Calculated properties

Compound, System, Method, Remark, Result
amorphous 2:1:3 indium-gallium-zinc oxide, "O atom (bonded to 2 In and 2 Zn; 2.60 Å from the defect) at interstitial H (charge -1; as a hydroxyl; nearest metals In at 2.3 Å, In at 2.5 Å, Zn at 2.5 Å, Zn at 2.6 Å and Zn at 2.7 Å)", HSE06 on r2SCAN geometries, "such values missed their lab check; a learned potential made the glass; metals trap two of the electrons, and in HSE06 such forms are almost never as stable as charge +1", ¹⁷O quadrupolar coupling constant C_Q -1.82 MHz
"unsaturated bond on a Ga atom bonded to three As atoms, close to the interface of HfO2 on GaAs(110)", "1.0 Å into the GaAs from interface 2, the lower (110) face of GaAs against HfO2, total charge 0, reaction: Ga• + HCl → Ga-Cl + H", HISS, "one path at one site in one model; the released atom ends up bonded, not free; an end point may not be fully relaxed; not checked against measurements", relative energy of the initial state (zero: separated neutral dangling bond and HCl gas molecule) 1.20 eV; transition-state energy relative to the isolated neutral dangling bond and gas-phase HCl 1.69 eV; relative energy of the final state (zero: separated neutral dangling bond and HCl gas molecule) 0.11 eV
gaseous PH2(NMe2), name: (dimethylamino)phosphine, binary-encounter-Bethe (BEB) theory on G0W0 levels//ωB97X-D3(BJ), this method missed its lab check, peak total electron-impact ionisation cross-section 12.9 Å²
reaction Ir(MeCp)(cod)* + H* → Ir(cod)* + MeCpH* on Ir(100), "MeCpH: 1-methylcyclopentadiene, cod: 1,5-cyclooctadiene", harmonic transition-state theory on optB88-vdW//rev-vdW-DF2, "the same calculation in rev-vdW-DF2 missed its lab check on barriers; the path may rise further; only an estimate, as no saddle converged", "common logarithm of the rate constant of the forward reaction in s⁻¹ per site, at 200 °C and unit coverages 10.6; common logarithm of the rate constant of the forward reaction in s⁻¹ per site, at 300 °C and unit coverages 10.8; common logarithm of the rate constant of the forward reaction in s⁻¹ per site, at 400 °C and unit coverages 10.9; log10(k_rev/s⁻¹) at 300 °C, per site at unit coverages -16.7"